Calculated properties

Calculations on ordered SnS1.5Te0.5 (P3m1) with PBE+D3(BJ) yield a lattice constant a of 3.744 Å and a lattice constant c of 12.12 Å.
With LDA, we obtain for the neutral Zr_Nb defect in MoNbZr2N4 (Pmm2) (32-atom simulation cell, with respect to the elemental phases) a defect formation energy of -1.3 eV.
Calculations on WCd2ZnN4 (Pc) with r2SCAN yield a hole mass (harmonic mean over directions) of 1.287 m_e and an energy of mixing from Zn3WN4 and Cd3WN4 in the Pmn21 structure of -1.494 meV/atom.
When BN (cubic, F-43m) is measured, the electron affinity is -0.3 eV. Calculations on a 2D slab of r-boron nitride (number of layers: 2) with HSE06@PBE (remark: doubtful) yield an electron affinity of 0.8 eV.